formula & system & method & remark & result \\
\hline
CHCOH on Al/Cu-terminated η2-CuAl(001) (axis setting b < c < a) & - & detailed balance with unit sticking on optB88-vdW//rev-vdW-DF2 & the same calculation in rev-vdW-DF2 missed its lab check on binding energies & log10 of the desorption rate constant in s⁻¹ (200 °C) -10.8; log10 of the desorption rate constant in s⁻¹ (300 °C) -5.9; log10 of the desorption rate constant in s⁻¹ (400 °C) -2.4 \\
Al(Me-amd)I2 adsorbed on Al-terminated θ-CuAl2(001) & Me-amd: N,N'-dimethylacetamidinate & detailed balance with unit sticking on r²SCAN+rVV10//rev-vdW-DF2 & the same calculation in rev-vdW-DF2 missed its lab check on binding energies & log10 of the desorption rate constant in s⁻¹ (200 °C) -2.6; log10 of the desorption rate constant in s⁻¹ (300 °C) 1.6 \\
CH$_2$CNH on Al-terminated NiAl(100) & - & detailed balance with unit sticking on RPBE//rev-vdW-DF2 & the same calculation in rev-vdW-DF2 missed its lab check on binding energies & log10 of the desorption rate constant in s⁻¹ (200 °C) -8.2; log10 of the desorption rate constant in s⁻¹ (300 °C) -3.5; log10 of the desorption rate constant in s⁻¹ (400 °C) -0.3 \\
adsorbed SiF$_3$N(CH$_3$)$_2$ on Ni–Si-terminated NiSi(010) (lattice constants ordered b < a < c) & - & detailed balance with unit sticking on optB88-vdW//rev-vdW-DF2 & the same calculation in rev-vdW-DF2 missed its lab check on binding energies & log10 of the desorption rate constant in s⁻¹ (200 °C) 11.7; log10 of the desorption rate constant in s⁻¹ (300 °C) 12.7; log10 of the desorption rate constant in s⁻¹ (400 °C) 13.4 \\
AlH$_2$(N(CH$_3$)$_2$)* on mixed Al/Ru-terminated RuAl(110) & - & detailed balance with unit sticking on r²SCAN+rVV10//rev-vdW-DF2 & the same calculation in rev-vdW-DF2 missed its lab check on binding energies; the slab's lower magnetic state isn't used & log10 of the desorption rate constant in s⁻¹ (200 °C) -28.9; log10 of the desorption rate constant in s⁻¹ (300 °C) -21.0; log10 of the desorption rate constant in s⁻¹ (400 °C) -15.6 \\